DFT results

r²SCAN predicts that Pd9PtAl2 (P4/mmm, #123) has an imaginary part of the dielectric constant due to interband transitions at 3 eV of 11 and an imaginary part of the dielectric constant due to interband transitions at 5 eV of 5.3.
r2SCAN+rVV10 gives bismuth phosphide (C2/m, #12) an imaginary part of the dielectric constant due to interband transitions at 0.5 eV of 22, an imaginary part of the dielectric constant due to interband transitions at 0.75 eV of 15, an imaginary part of the dielectric constant due to interband transitions at 1 eV of 20, an imaginary part of the dielectric constant due to interband transitions at 1.25 eV of 14, an imaginary part of the dielectric constant due to interband transitions at 1.5 eV of 14 and an imaginary part of the dielectric constant due to interband transitions at 2 eV of 9.8.
r²SCAN predicts that SrLa2Ni4Ga2 (C2/m, #12) has an imaginary part of the dielectric constant due to interband transitions at 3 eV of 12 and an imaginary part of the dielectric constant due to interband transitions at 5 eV of 5.6.
r²SCAN gives La2Ni6GaSi (C2/m, #12) an imaginary part of the dielectric constant due to interband transitions at 0.5 eV of 72, an imaginary part of the dielectric constant due to interband transitions at 0.75 eV of 51, an imaginary part of the dielectric constant due to interband transitions at 1 eV of 43, an imaginary part of the dielectric constant due to interband transitions at 1.25 eV of 39, an imaginary part of the dielectric constant due to interband transitions at 1.5 eV of 30 and an imaginary part of the dielectric constant due to interband transitions at 2 eV of 18.
r²SCAN predicts that Mg8PdAu2 (Immm) has an imaginary part of the dielectric constant due to interband transitions at 0.5 eV of 106, an imaginary part of the dielectric constant due to interband transitions at 0.75 eV of 57, an imaginary part of the dielectric constant due to interband transitions at 1 eV of 29, an imaginary part of the dielectric constant due to interband transitions at 1.25 eV of 19, an imaginary part of the dielectric constant due to interband transitions at 1.5 eV of 13 and an imaginary part of the dielectric constant due to interband transitions at 2 eV of 14.
r²SCAN gives La2PtZn3Ga4 (P-4m2, #115) an imaginary part of the dielectric constant due to interband transitions at 3 eV of 11 and an imaginary part of the dielectric constant due to interband transitions at 5 eV of 8.6.
r²SCAN predicts that La2MgPd3Ga4 (P-4m2) has an imaginary part of the dielectric constant due to interband transitions at 0.5 eV of 87, an imaginary part of the dielectric constant due to interband transitions at 0.75 eV of 49, an imaginary part of the dielectric constant due to interband transitions at 1 eV of 34, an imaginary part of the dielectric constant due to interband transitions at 1.25 eV of 27, an imaginary part of the dielectric constant due to interband transitions at 1.5 eV of 18 and an imaginary part of the dielectric constant due to interband transitions at 2 eV of 13.
r²SCAN gives La3Rh2Ag2Ge4 (Immm, #71) an imaginary part of the dielectric constant due to interband transitions at 3 eV of 11 and an imaginary part of the dielectric constant due to interband transitions at 5 eV of 8.0.
r²SCAN predicts that Pd15Zn4Sb (P4/mmm, #123) has an imaginary part of the dielectric constant due to interband transitions at 3 eV of 11 and an imaginary part of the dielectric constant due to interband transitions at 5 eV of 5.4.
r²SCAN predicts that Mg8Ag2Sn (Imm2) has an imaginary part of the dielectric constant due to interband transitions at 0.5 eV of 96, an imaginary part of the dielectric constant due to interband transitions at 0.75 eV of 63, an imaginary part of the dielectric constant due to interband transitions at 1 eV of 49, an imaginary part of the dielectric constant due to interband transitions at 1.25 eV of 49, an imaginary part of the dielectric constant due to interband transitions at 1.5 eV of 40 and an imaginary part of the dielectric constant due to interband transitions at 2 eV of 25.
r²SCAN gives Ta3Ru4Ge (Pmmm) an imaginary part of the dielectric constant due to interband transitions at 3 eV of 28 and an imaginary part of the dielectric constant due to interband transitions at 5 eV of 16.
r²SCAN predicts that La2Ir3AgGa4 (P-4m2, #115) has an imaginary part of the dielectric constant due to interband transitions at 3 eV of 12 and an imaginary part of the dielectric constant due to interband transitions at 5 eV of 6.8.
r²SCAN predicts that Zr2In3 (Fdd2) has an imaginary part of the dielectric constant due to interband transitions at 0.5 eV of 43, an imaginary part of the dielectric constant due to interband transitions at 0.75 eV of 30, an imaginary part of the dielectric constant due to interband transitions at 1 eV of 27, an imaginary part of the dielectric constant due to interband transitions at 1.25 eV of 25, an imaginary part of the dielectric constant due to interband transitions at 1.5 eV of 25 and an imaginary part of the dielectric constant due to interband transitions at 2 eV of 20.
r²SCAN gives Sr5Si6 (Cmmm, #65) an imaginary part of the dielectric constant due to interband transitions at 3 eV of 12 and an imaginary part of the dielectric constant due to interband transitions at 5 eV of 7.8.
r²SCAN predicts that Ag8Au2Ga (C2/m, #12) has an imaginary part of the dielectric constant due to interband transitions at 3 eV of 3.9 and an imaginary part of the dielectric constant due to interband transitions at 5 eV of 4.0.
r²SCAN gives SrZr5N7 (Cmcm, #63) an imaginary part of the dielectric constant due to interband transitions at 0.5 eV of 8.4, an imaginary part of the dielectric constant due to interband transitions at 0.75 eV of 10, an imaginary part of the dielectric constant due to interband transitions at 1 eV of 17, an imaginary part of the dielectric constant due to interband transitions at 1.25 eV of 3.2, an imaginary part of the dielectric constant due to interband transitions at 1.5 eV of 1.0 and an imaginary part of the dielectric constant due to interband transitions at 2 eV of 0.86.
r²SCAN predicts that NbRhGa (P63/mmc, #194) has an imaginary part of the dielectric constant due to interband transitions at 0.5 eV of 22, an imaginary part of the dielectric constant due to interband transitions at 0.75 eV of 17, an imaginary part of the dielectric constant due to interband transitions at 1 eV of 33, an imaginary part of the dielectric constant due to interband transitions at 1.25 eV of 58, an imaginary part of the dielectric constant due to interband transitions at 1.5 eV of 46 and an imaginary part of the dielectric constant due to interband transitions at 2 eV of 25.
r²SCAN gives Hf4CuGe4 (C2/m, #12) an imaginary part of the dielectric constant due to interband transitions at 0.5 eV of 22, an imaginary part of the dielectric constant due to interband transitions at 0.75 eV of 29, an imaginary part of the dielectric constant due to interband transitions at 1 eV of 33, an imaginary part of the dielectric constant due to interband transitions at 1.25 eV of 28, an imaginary part of the dielectric constant due to interband transitions at 1.5 eV of 25 and an imaginary part of the dielectric constant due to interband transitions at 2 eV of 18.
r²SCAN predicts that Ti2RuCu (P4/mmm, #123) has an imaginary part of the dielectric constant due to interband transitions at 0.5 eV of 48, an imaginary part of the dielectric constant due to interband transitions at 0.75 eV of 26, an imaginary part of the dielectric constant due to interband transitions at 1 eV of 29, an imaginary part of the dielectric constant due to interband transitions at 1.25 eV of 28, an imaginary part of the dielectric constant due to interband transitions at 1.5 eV of 22 and an imaginary part of the dielectric constant due to interband transitions at 2 eV of 21.
r2SCAN+rVV10 gives Sr2ZnSnN (P21/m, #11) an imaginary part of the dielectric constant due to interband transitions at 3 eV of 9.4 and an imaginary part of the dielectric constant due to interband transitions at 5 eV of 5.3.
r²SCAN predicts that BaTaO3 (Pm-3m, #221) has an imaginary part of the dielectric constant due to interband transitions at 0.5 eV of 1.0, an imaginary part of the dielectric constant due to interband transitions at 0.75 eV of 0.30, an imaginary part of the dielectric constant due to interband transitions at 1 eV of 0.12, an imaginary part of the dielectric constant due to interband transitions at 1.25 eV of 0.05, an imaginary part of the dielectric constant due to interband transitions at 1.5 eV of 0.02 and an imaginary part of the dielectric constant due to interband transitions at 2 eV of 0.30.
r2SCAN+rVV10 predicts that Ta2MoTe6 (C2/m, #12) has an imaginary part of the dielectric constant due to interband transitions at 3 eV of 11 and an imaginary part of the dielectric constant due to interband transitions at 5 eV of 10.
r²SCAN gives Ti4RuAg (P4/mmm) an imaginary part of the dielectric constant due to interband transitions at 3 eV of 18 and an imaginary part of the dielectric constant due to interband transitions at 5 eV of 8.4.
r2SCAN+rVV10 gives La8AsP3Se4 (R-3m, #166) an imaginary part of the dielectric constant due to interband transitions at 0.5 eV of 7.7, an imaginary part of the dielectric constant due to interband transitions at 0.75 eV of 3.4, an imaginary part of the dielectric constant due to interband transitions at 1 eV of 1.4, an imaginary part of the dielectric constant due to interband transitions at 1.25 eV of 0.67, an imaginary part of the dielectric constant due to interband transitions at 1.5 eV of 0.43 and an imaginary part of the dielectric constant due to interband transitions at 2 eV of 0.83.
r2SCAN+rVV10 gives Ba2Sr4Bi3O2 (I4/mmm, #139) an imaginary part of the dielectric constant due to interband transitions at 3 eV of 6.0 and an imaginary part of the dielectric constant due to interband transitions at 5 eV of 7.6.
r2SCAN+rVV10 predicts that La5SbS4 (Immm, #71) has an imaginary part of the dielectric constant due to interband transitions at 3 eV of 4.2 and an imaginary part of the dielectric constant due to interband transitions at 5 eV of 4.6.
r²SCAN gives MgHf3Pd4 (P4/mmm, #123) an imaginary part of the dielectric constant due to interband transitions at 0.5 eV of 87, an imaginary part of the dielectric constant due to interband transitions at 0.75 eV of 33, an imaginary part of the dielectric constant due to interband transitions at 1 eV of 20, an imaginary part of the dielectric constant due to interband transitions at 1.25 eV of 11, an imaginary part of the dielectric constant due to interband transitions at 1.5 eV of 9.3 and an imaginary part of the dielectric constant due to interband transitions at 2 eV of 6.3.
r²SCAN predicts that Ca3Pd4In2 (C2/m, #12) has an imaginary part of the dielectric constant due to interband transitions at 0.5 eV of 67, an imaginary part of the dielectric constant due to interband transitions at 0.75 eV of 43, an imaginary part of the dielectric constant due to interband transitions at 1 eV of 20, an imaginary part of the dielectric constant due to interband transitions at 1.25 eV of 10, an imaginary part of the dielectric constant due to interband transitions at 1.5 eV of 7.0 and an imaginary part of the dielectric constant due to interband transitions at 2 eV of 7.1.
r²SCAN predicts that Mg2NiCu (Fm-3m, #225) has an imaginary part of the dielectric constant due to interband transitions at 0.5 eV of 57, an imaginary part of the dielectric constant due to interband transitions at 0.75 eV of 26, an imaginary part of the dielectric constant due to interband transitions at 1 eV of 10, an imaginary part of the dielectric constant due to interband transitions at 1.25 eV of 9.6, an imaginary part of the dielectric constant due to interband transitions at 1.5 eV of 11 and an imaginary part of the dielectric constant due to interband transitions at 2 eV of 20.
r²SCAN gives Sc3Mg2Cu (P4/mmm, #123) an imaginary part of the dielectric constant due to interband transitions at 3 eV of 7.3 and an imaginary part of the dielectric constant due to interband transitions at 5 eV of 8.2.
r²SCAN gives BaPd2Ag10 (Fmmm, #69) an imaginary part of the dielectric constant due to interband transitions at 3 eV of 5.9 and an imaginary part of the dielectric constant due to interband transitions at 5 eV of 4.0.
r²SCAN predicts that LaMg14Al (Amm2, #38) has an imaginary part of the dielectric constant due to interband transitions at 3 eV of 4.5 and an imaginary part of the dielectric constant due to interband transitions at 5 eV of 1.4.